Formula & Symmetry & Case & Functional & Remark & Mean electron effective mass [m_e] & measured \\
\hline
K2NiF4-type calcium orthogermanate & - & -0.75% biaxial strain in the (100) plane & r2SCAN meta-GGA & - & 0.44 & - \\
CsPbInBr₅Cl & P1 & - & mTASK & - & 2.46 & - \\
Cu2Bi2ZrO4Se2 & I4/mmm & - & HLE17 & - & 0.29 & - \\
CsAsCl₆ & F-43m & - & WC & - & 0.99 & - \\
BeZn₃Se₄ & P-43m & -3% uniaxial strain along [001] & MS-B86bl & - & 0.15 & - \\
CaTiN₂ & I-42d & - & DFT (PBEsol) & doubtful & 1.36 & - \\
CaZn2O3 & Immm & - & DFT-LDA & - & 0.28 & - \\
Ba10N4SeS3 & P1 & - & TM & - & 0.37 & - \\
MgCd₂Zn₄Te₇ & R3m & - & r2SCAN meta-GGA & - & 0.12 & - \\
phosphorus (P) & R-3m & at 6 GPa & r²SCAN+D3(BJ) & - & 0.21 & P (black phosphorus, Cmce) at ambient pressure: electron mass 0.362 m_e (single crystal, cyclotron mass, field perpendicular to ab plane, 1.3-3.2 meV, cyclotron resonance) \\
zinc-blende beryllium selenide & F-43m & -3% biaxial strain in the (111) plane & r2SCAN meta-GGA & - & 0.34 & - \\
lutetium iodide (LuI₃) & P6₃/m & +5.4% shear strain between [0001] and [11-20] & rev-vdW-DF2 & doubtful: the differences between the cells may be largely numerical noise or rounding & 0.75 & - \\